DFT results

Al2Ga2ZnMgO8 [Imm2] (biaxial ε∥ = -1.5%, (001) plane) was studied in PBE0, where its theoretical lowest direct band-gap energy E_dir equals 6.251 eV and its optical transition energy (median) equals 14.32 eV.